At the r2SCAN meta-GGA level, the (001) surface of YPdAu2 (Pmmn) (ending in 2 Au over Pd) shows a Δz of surface Au (positive away from the slab center) of -0.07 Å. At the r2SCAN+rVV10 level, a (100)-oriented surface of C24H18CuN2O8 (P-1) (H (out of C2H2) termination above O, C, 2 H (out of CH2), a half-occupied layer of C, C (out of CH2), O, C2H (out of C2H2) and C2O) shows a Δz of surface H (positive away from the slab center) of 0.81 Å. According to r2SCAN meta-GGA, the (0001) surface of Y6TeO12 (R-3) (ending in 3 O over 3 O and 3 Y) has a Δz of surface O (positive away from the slab center) of -0.15 Å. At the r2SCAN meta-GGA level, a (101)-oriented surface of double perovskite BaLaMn2O6 (a half-occupied layer of BaO termination above MnO2) shows a Δz of surface Ba (positive away from the slab center) of -0.10 Å and a Δz of surface O (positive away from the slab center) of -0.33 Å. At the r2SCAN meta-GGA level, the (001) surface of BaVO2(PO4) (P21/c) (ending in O over BaV) shows a Δz of surface O (positive away from the slab center) of 0.59 Å. At the r2SCAN meta-GGA level, a (101)-oriented surface of Ba1 Mg2 P2 (I4/mmm) (P termination above Mg) shows a Δz of surface P (positive away from the slab center) of -0.08 Å. According to r2SCAN meta-GGA, a (0001)-oriented surface of germanium triphosphide (R-3m) (Ge termination above 3 P) has a Δz of surface Ge (positive away from the slab center) of -0.07 Å. At the r2SCAN meta-GGA level, a (210)-oriented surface of titanium diphosphide (Pnma) (Ti termination above P) shows a Δz of surface Ti (positive away from the slab center) of -0.30 Å. According to r2SCAN meta-GGA, a (0001)-oriented surface of Ag1 Pd1 Sc4 Zn2 (R-3m) (a half-occupied layer of Ag termination above Sc) has a Δz of surface Ag (positive away from the slab center) of -0.37 Å. According to r2SCAN meta-GGA, a (10-13)-oriented surface of As1 B1 O3 Sr3 (P63/mmc) (a half-occupied layer of As termination above SrO3) has a Δz of surface As (positive away from the slab center) of -0.27 Å. At the r2SCAN meta-GGA level, the (001) surface of LaPdGa6 (P4/mmm) (ending in half a plane of La over Ga) shows a Δz of surface La (positive away from the slab center) of -0.37 Å. According to r2SCAN meta-GGA, a (110)-oriented surface of Cu2 Ge1 S2 Te1 (Imm2) (a half-occupied layer of Te termination above Cu) has a Δz of surface Te (positive away from the slab center) of 0.24 Å. At the r2SCAN+U+rVV10 level, a (001)-oriented surface of vanadium(III) oxychloride (Pmmn) (Cl termination above V) shows a Δz of surface Cl (positive away from the slab center) of 0.01 Å. At the r2SCAN meta-GGA level, a (210)-oriented surface of B1 Ca2 H1 N2 (Pnma) (N termination above H) shows a Δz of surface N (positive away from the slab center) of -0.21 Å. According to r2SCAN meta-GGA, a (10-11)-oriented surface of aluminum diboride (P6/mmm) (B termination above Al) has a Δz of surface B (positive away from the slab center) of -0.17 Å. According to r2SCAN+rVV10, a (010)-oriented surface of Ba2 In1 Se5 Yb1 (Cmc21) (Se termination above InSe) has a Δz of surface Se (positive away from the slab center) of 0.05 Å.